When Na2KPS4 (I-42m, No. 121) is calculated with SG4, the E_f is -0.87 eV atom⁻¹.